Q: What does r2SCAN on r2SCAN+rVV10 geometries give for Si substituting for Al paired with C substituting for N at the 180° domain wall on (11-20) in wurtzite AlN (armchair-type inversion boundary, defect complex of charge 0 at fractional coordinates (0.333, 0.667, 0) and (0.333, 0.667, -0.5) of the nonpolar parent phase, one per 107 Å² of wall) (remark: not checked against measurements)?
A: The binding energy to the wall (positive if they attract) is 0.041 eV and the size of its energy difference between the two domains is 0.757 eV.

Q: What does r2SCAN on r2SCAN+rVV10 geometries give for Zr impurity replacing Hf at the 180° DW on (010) in the polar o-phase (Pca2_1) of HfO2 (tetragonal-preserving, in-register wall, -2% biaxial strain normal to the polar direction, q=0, defect at (0, 0, 0) in non-polar parent coordinates, wall area per defect 52 Å²) (remark: not checked against measurements)?
A: The binding energy to the wall (positive if they attract) is 0.037 eV and the size of its energy difference between the two domains is 0.001 eV.